Compound, Symmetry, Theory, Mean atomic volume [A^3/atom]
Ce2Th3N6H2, R-3m, r²SCAN+rVV10, 15.4